First-principles data

Rh3Zn2Sn [P-3m1] by DFT-r2SCAN => phonon cutoff energy 30 meV
2H-molybdenum diselenide by r2SCAN+rVV10 => average linear thermal expansion coefficient at 1000 K 8.5 ×10⁻⁶ K⁻¹, average linear thermal expansion coefficient at 1300 K 8.5 ×10⁻⁶ K⁻¹
Y4GeO8 [Pnma] by DFT-r2SCAN (remark: without LO-TO splitting) => highest optical phonon frequency at Γ 779 cm^-1
monoclinic gallium sesquisulfide [Cc] by DFT-r2SCAN => 46 component of the elastic stiffness tensor in Voigt notation -2.1 GPa